{"compound": "NiAl", "space_group": "Pm-3m", "system": "dissolved Nb, rich limits set by the pure elements or spontaneous vacancies, ignoring other compounds", "method": "DFT (r2SCAN)", "remark": "this method missed its lab check; this route is in doubt", "activation energy for Ni-vacancy-mediated diffusion at equilibrium under Ni-rich conditions, referenced to the most stable site [eV]": 6.17, "activation energy for Al-vacancy-mediated diffusion at equilibrium under Ni-rich conditions, referenced to the most stable site [eV]": 2.75, "activation energy for Ni-vacancy-mediated diffusion at equilibrium under Al-rich conditions, referenced to the most stable site [eV]": 3.00, "activation energy for Al-vacancy-mediated diffusion at equilibrium under Al-rich conditions, referenced to the most stable site [eV]": 3.80}